{"compound": "substitutional N at the O site in amorphous InGaZnO4", "system": "fourfold-coordinated O site, originally 1.97 Å from Zn, 2.01 Å from Ga, 2.11 and 2.54 Å from two In, Fermi level at the bottom of the conduction band, ½N2 and ½O2 as references", "method": "hybrid DFT (HSE06)", "remark": "a learned potential made the glass; not checked against measurements, and a related check on crystals missed; a single hole may be bound too weakly; one site in one model", "defect formation energy E^f[X^q] for q = 0 [eV]": 4.82}
{"compound": "CH3CH adsorbate on a Mo/Si-terminated (110) slab of tetragonal MoSi2", "method": "r2SCAN+rVV10//rev-vdW-DF2", "remark": "the same calculation in rev-vdW-DF2 missed its lab check", "formation energy w.r.t. CH4(g) + H2(g) [eV]": 1.29}
{"compound": "PF2O on Co(0001)", "method": "optB88-vdW//rev-vdW-DF2", "remark": "the same calculation in rev-vdW-DF2 missed its lab check", "formation energy referenced to gas-phase H2O, PH3, HF and H2 [eV]": -2.93}
{"compound": "interstitial O near the SiO2/Si(110) interface", "system": "7.9 Å into the Si from interface 1, bonded to 2 Si at charge 0, Fermi level at the VBM of Si, against O2 molecules", "method": "DFT (r2SCAN)", "remark": "one site in one model; not checked against measurements", "E^f (q = 0) [eV]": -2.77}
{"compound": "CHCHCC adsorbed on Si-terminated PtSi(011) (axes b < a < c)", "method": "RPBE//rev-vdW-DF2", "remark": "the same calculation in rev-vdW-DF2 missed its lab check", "formation energy w.r.t. CH4(g) + H2(g) [eV]": 6.53}
{"compound": "interstitial O in amorphous In-Ga oxide (In:Ga = 1:5)", "system": "at a site where it rests at charge 0 as a peroxide ion, with O bonded to Ga at 1.91 Å, Ga at 2.07 Å, and O bonded to Ga at 1.98 Å, Ga at 2.29 Å, Fermi level at the conduction band minimum, against ½O2", "method": "HISS", "remark": "a learned potential made the glass; not checked against measurements, and a related check on crystals missed; a single hole may be bound too weakly; one site in one model", "defect formation energy E^f[X^q] for q = -1 [eV]": -0.12}
{"compound": "O_i defect in amorphous In-Ga oxide, cation ratio In:Ga = 1:2", "system": "site with a peroxide configuration at q = 0, O–Ga and O–In bonds of 1.95 and 2.20 Å on one O and 2.02 and 2.17 Å on the other, respectively, EF at the CBM, referenced to ½O2", "method": "hybrid DFT (HSE06)", "remark": "a learned potential made the glass; not checked against measurements, and a related check on crystals missed; one site in one model", "defect formation energy E^f[X^q] for q = 0 [eV]": 0.32, "defect formation energy E^f[X^q] for q = -2 [eV]": -1.74}
{"compound": "adsorbed OH on Al/Ni-terminated NiAl(110)", "method": "RPBE//rev-vdW-DF2", "remark": "the same calculation in rev-vdW-DF2 missed its lab check", "formation energy w.r.t. H2O(g) + H2(g) [eV]": -0.25}
{"compound": "CH adsorbed on O-precovered Rh(111) with 7.9 O atoms per nm²", "system": "A = 1.01 nm²", "method": "r2SCAN+rVV10//rev-vdW-DF2", "remark": "the same calculation in rev-vdW-DF2 missed its lab check on clean surfaces; the layer rearranges into a higher form than its reference, and a lower one may exist; the search may have missed a lower arrangement of the layer; the slab's lower magnetic state isn't used", "formation energy w.r.t. CH4(g) + H2(g) [eV]": 1.46, "weakening of adsorption relative to the clean surface (positive if weaker) [eV]": 0.87}
{"compound": "H adatom on the Al-terminated (110) surface of Al3Ti", "method": "RPBE//rev-vdW-DF2", "remark": "the same calculation in rev-vdW-DF2 missed its lab check", "ΔE_form, H2(g) reference [eV]": 0.01}
{"compound": "CNH/Mo5Si3(110) (Si-terminated)", "method": "r2SCAN+rVV10//rev-vdW-DF2", "remark": "the same calculation in rev-vdW-DF2 missed its lab check", "ΔEf (vs. CH4(g), NH3(g), H2(g)) [eV]": 2.05}
{"compound": "SiBrI2 adsorbed on Si-terminated C49-TiSi2(021) (axes a < c < b)", "method": "rev-vdW-DF2", "remark": "this method missed its lab check; the surface itself rearranges; an adsorbate has partly split; some starts fell apart, so it may be short-lived", "formation energy referenced to gas-phase HBr, SiH4, HI and H2 [eV]": -3.56}
{"compound": "F occupying the oxygen site in amorphous 1:4:1 In-Ga-Zn oxide", "system": "in place of O that was bonded to Zn at 1.96 and 1.98 Å, Ga at 2.02 Å and In at 2.17 Å, Fermi energy at the conduction band edge, with respect to ½F2 and ½O2", "method": "DD-PBE0", "remark": "a learned potential made the glass; not checked against measurements; one site in one model", "defect formation energy E^f[X^q] for q = +1 [eV]": -0.07, "defect formation energy E^f[X^q] for q = -1 [eV]": -0.50}
{"compound": "cyclo[CH2CH2CH2CH2CH2CH] adsorbed on Ru(0001)", "method": "r2SCAN+rVV10//rev-vdW-DF2", "remark": "the same calculation in rev-vdW-DF2 missed its lab check", "formation energy w.r.t. CH4(g) + H2(g) [eV]": 3.93}
{"compound": "RuTi intermetallic", "space_group": "Pm-3m", "system": "v_{Ru}[0] defect, rich conditions defined by equilibrium with the elemental solids or by vacancy formation energies falling to zero, other intermetallic or compound phases disregarded", "method": "RPBE on r2SCAN geometries", "remark": "not checked against measurements", "defect formation energy (Ru-rich) [eV]": 2.51, "defect formation energy (Ti-rich) [eV]": 1.03}
{"compound": "Al(C2H5)2Cp adsorbed on Al-terminated γ-TiAl(110)", "method": "RPBE//rev-vdW-DF2", "remark": "the same calculation in rev-vdW-DF2 missed its lab check; some starts fell apart, so it may be short-lived", "formation energy (against Al(C2H5)2Cp(g)) [eV]": 0.27, "E_f [reference phases: Al(s), CH4(g), H2(g)] [eV]": 10.01}